Simulation summary

With DFT (LDA), we obtain for a (0001)-oriented In surface [P63/mmc, No. 194] (slab thickness = 19.0 Å) a density of states within about 0.2 eV of the Fermi level of 0.481 states/eV per atom. Calculations on the (11-20) surface of PbGe [R-3m] (3.4 Å film) with DFT (LDA) (remark: doubtful) yield a density of states within about 0.2 eV of the Fermi level of 0.608 states/eV per atom. With DFT-PBE, we obtain for the (001) surface plane of PtPd2 intermetallic [I4/mmm, No. 139] (slab thickness = 5.9 Å) a density of states within about 0.2 eV of the Fermi level of 2.242 states/eV per atom. Calculations on the (11-20) surface of InBP2 [P3m1] (5.5 Å film) with DFT-PBE yield a density of states within about 0.2 eV of the Fermi level of 0.305 states/eV per atom. Calculations on a (111)-oriented body-centered cubic K surface (slab thickness = 7.6 Å) with DFT-PBE yield a density of states within about 0.2 eV of the Fermi level of 0.889 states/eV per atom. With DFT-r2SCAN, we obtain for the (010) surface plane of platinum nickel germanide PtNiGe2 [P21/c, No. 14] (slab thickness = 14.8 Å) a density of states within about 0.2 eV of the Fermi level of 0.360 states/eV per atom. Calculations on a (111)-oriented L12 PtAu3 surface [Pm-3m, No. 221] (slab thickness = 9.3 Å) with WC (remark: doubtful) yield a density of states within about 0.2 eV of the Fermi level of 0.500 states/eV per atom. Calculations on the (100) surface plane of tungsten molybdenum nitride WMoN2 [Imm2, No. 44] (slab thickness = 4.3 Å) with DFT-PBEsol yield a density of states within about 0.2 eV of the Fermi level of 0.657 states/eV per atom. With DFT-PBEsol, we obtain for the (001) surface plane of tantalum antimonide TaSb2 [C2/m, No. 12] (slab thickness = 14.3 Å) a density of states within about 0.2 eV of the Fermi level of 0.417 states/eV per atom. With DFT-PBEsol, we obtain for the (100) surface plane of hafnium titanium nitride HfTiN [Cmmm, No. 65] (slab thickness = 3.5 Å) a density of states within about 0.2 eV of the Fermi level of 0.734 states/eV per atom. With DFT-PBEsol, we obtain for the (110) surface of Heusler LiPd2Ge [Fm-3m] (10.6 Å film) a density of states within about 0.2 eV of the Fermi level of 0.442 states/eV per atom. Calculations on a (110) film of NiPd intermetallic (approximately 8 Å thick, {100} in cubic notation, with cobalt replacing the outermost nickel) with DFT-PBEsol yield a density of states within about 0.2 eV of the Fermi level of 1.623 states/eV per atom, a spin polarisation near the Fermi level of -78.38 % and a largest spin moment on one atom of 2.106 μB.